Within HSE, Sc₄SbAs₃O₁₂ (No. 160) is found to have a formation energy referenced to the R3m phases of ScAsO₃ and ScSbO₃ of 2.445 meV per atom.